| Crystal | Symmetry | Functional | Remark | net spin moment [μB/atom] |
|---|---|---|---|---|
| HfB₂O₅ | I4₁/amd, tetragonal | r2SCAN meta-GGA | - | 0.00 |
| CsIrTe₂ | R3̄m, rhombohedral | GGA-PBE | - | 0.00 |
| FeTiNbO₆ | Pna2₁, orthorhombic | r2SCAN+U | - | 0.00 |
| HfZr₂Ir₃Sb₃ | Imm2, orthorhombic | r2SCAN meta-GGA | - | 0.00 |
| UO(OH)Cl·H₂O | P1, triclinic | r2SCAN+rVV10 | the magnetic order is undecided | 0.25 |
| CsYbBr3 | Pm-3m | r2SCAN meta-GGA | - | 0.00 |
| CsK₂Pd₂H₃ | I4/mmm, tetragonal | r2SCAN meta-GGA | - | 0.00 |
| LaCoI | P3̄m1, trigonal | r2SCAN+rVV10 | the magnetic order is undecided | 0.38 |
| TlBiTe2 | R-3m | rev-vdW-DF2 | - | 0.00 |
| Mg₃VO₄ | Cmmm, orthorhombic | HSE06 hybrid DFT | - | 0.00 |
| Ca₂PN₃ | Cmc2₁, orthorhombic | GGA-PBE | - | 0.00 |
| BiTi6S8 | P-6 | r2SCAN meta-GGA | - | 0.00 |
| HfNb₄GeB₂ | I4/mcm, tetragonal | r2SCAN meta-GGA | - | 0.00 |
| indium(I) iodide | P4/nmm, tetragonal | r2SCAN+rVV10 | - | 0.00 |
| Pr₄Be₃Si₃B₆ | Amm2, orthorhombic | GGA-PBE | 4f moments left out | 0.00 |
| NaMnSb | P4/nmm, tetragonal | r2SCAN+rVV10 | - | 0.00 |
| antimony telluroiodide | C2/m, monoclinic | optB86b-vdW | - | 0.00 |
| lithium metathioborate | I4̄2d, tetragonal | r2SCAN meta-GGA | - | 0.00 |
| Ti₂NbMo₂Sb₄ | C2/m, monoclinic | r2SCAN meta-GGA | - | 0.00 |
| Sr₂FeRuO₆ | P4/mbm, tetragonal | r2SCAN+U | - | 0.00 |
| Cs₂PdBr₅ | I4/mmm, tetragonal | HSEsol | - | 0.00 |
| Ba3Dy4O9 | R3 | r2SCAN meta-GGA | 4f moments left out | 0.00 |
| Ca₂N₃ | R3̄m, rhombohedral | GGA-PBE | - | 0.13 |
| K₂BiRuO₆ | R3̄, rhombohedral | r2SCAN meta-GGA | - | 0.00 |
| CdAsO₂Cl | P1, triclinic | HSE06+D3 | - | 0.00 |
| BaAuIn₂ | Cmcm, orthorhombic | r2SCAN meta-GGA | - | 0.00 |
| KTl₂MnCl₅ | P4/mmm, tetragonal | r2SCAN+rVV10 | - | 0.00 |
| Na₆PdI₈ | C2/m, monoclinic | r2SCAN+rVV10 | - | 0.00 |
| ordered Mg₀.₂₅Zn₀.₇₅Se | P4̄3m, cubic | HSE06 hybrid DFT | - | 0.00 |
| nickel(III) oxide | R3̄c, rhombohedral | GGA-PBE | - | 0.00 |
| Ir₃Si | P4/mbm, tetragonal | r2SCAN meta-GGA | - | 0.00 |
| GdHg₄Cd₃ | Im3̄m, cubic | r2SCAN meta-GGA | - | 0.99 |